{"formula": "Ca4Sn3Te7", "sg": "I4/mmm", "xc": "r2SCAN+rVV10", "net spin moment [Bohr magnetons per atom]": 0.0}
{"formula": "Bi2O3", "sg": "P4/nmm", "xc": "r2SCAN+D4", "net spin moment [Bohr magnetons per atom]": 0.0}
{"formula": "Ir4Si3As2Te3", "sg": "P1", "xc": "r2SCAN+rVV10", "net spin moment [Bohr magnetons per atom]": 0.0}
{"formula": "Cs2NaTaTe4", "sg": "P4_2/nnm", "xc": "r2SCAN+rVV10", "net spin moment [Bohr magnetons per atom]": 0.0}
{"formula": "Li7BiS2", "sg": "C2/m", "xc": "r2SCANh", "net spin moment [Bohr magnetons per atom]": 0.0}
{"formula": "Er2Os3Ir", "sg": "P63/mmc", "xc": "r2SCAN meta-GGA", "remark": "4f moments left out", "net spin moment [Bohr magnetons per atom]": 0.0}
{"formula": "Li10Mg4MoN8", "sg": "I-4m2", "xc": "HSEsol", "net spin moment [Bohr magnetons per atom]": 0.0}
{"formula": "CsNiPtGe2", "sg": "C2", "xc": "r2SCAN meta-GGA", "net spin moment [Bohr magnetons per atom]": 0.0}
{"formula": "BaLa2O4", "sg": "Fd-3m", "xc": "r2SCAN+rVV10", "net spin moment [Bohr magnetons per atom]": 0.0}
{"formula": "Nb4Mo10P7S14", "sg": "P321", "xc": "r2SCAN meta-GGA", "net spin moment [Bohr magnetons per atom]": 0.0}
{"formula": "FrLi2Al6Sb3Te6", "sg": "P-4m2", "xc": "r2SCAN meta-GGA", "net spin moment [Bohr magnetons per atom]": 0.0}
{"formula": "Rb7SrCe3GdS12", "sg": "P2", "xc": "r2SCAN+rVV10", "remark": "the magnetic order is undecided", "net spin moment [Bohr magnetons per atom]": 0.3}